HSE06 gives orthorhombic HgBr2 (Pnma, orthorhombic) a calculated band gap of 3.27 eV. As measured, HgBr2 (Cmc21) has a band gap of 3.5 eV (end member of Hg(Br,I)2 series). HSE06 predicts that monoclinic PbBa2Se4 (P2_1/m, monoclinic) has a calculated band gap of 1.27 eV. HSE06 predicts that orthorhombic BaLiSF (Cmcm, orthorhombic) has a calculated band gap of 3.53 eV. HSE06 gives LiLuSiO4 (Pnma) a calculated band gap of 6.59 eV. r2SCAN predicts that trigonal Fe3LaNa2O9 (P-3m1, trigonal) has a calculated band gap of 0.00 eV. HSE06 gives Hg2B2O5 (P-1) a calculated band gap of 3.91 eV. r2SCAN gives hexagonal Be3Ti2Si (P6_3/mmc, hexagonal) a calculated band gap of 0.00 eV. HSE06 gives orthorhombic AgBaF4 (Cmc2_1, orthorhombic) a calculated band gap of 2.72 eV. PBE predicts that cubic Rh3Ge (Pm-3m, cubic) has a calculated band gap of 0.00 eV. G0W0 with spin-orbit coupling predicts that KMgBe3F9 (R3) has a calculated band gap of 12.81 eV. HSE06 gives orthorhombic Ga2Ba3N4 (Pnna, orthorhombic) a calculated band gap of 2.66 eV. r2SCAN gives tetragonal WTa4Ge3 (I4/mcm, tetragonal) a calculated band gap of 0.00 eV.